First-principles data

HISS predicts that Mn$_{6}$Fe$_{6}$CoNi$_{2}$ in Cm, No. 8 (remark: doubtful: it includes the strain energy of another functional's geometry) has an enthalpy of mixing ΔH$_{mix}$ from the R3m end members Mn$_{2}$Fe$_{2}$Ni and Mn$_{2}$Fe$_{2}$Co of -1373 meV atom⁻¹.